First-principles data

Within HSE06, S on C's site next to a vacancy of Si in 4H-SiC (space group P63mc) (4H polytype, charge -1, spin 1/2, on the hexagonal site of C and the quasi-cubic site of Si, about C1 symmetry, nucleus: C with 3 Si at 1.84 to 1.85 Å, with the most spin) is found to have a smallest-magnitude principal value of the ¹³C hyperfine tensor of 45.0 MHz, a ¹³C hyperfine principal value A2 (intermediate in magnitude) of 45.1 MHz, a ¹³C hyperfine principal value Azz (largest in magnitude) of 231 MHz and a part of the ¹³C hyperfine constant a_iso due to core-electron spin polarization of -71.2 MHz.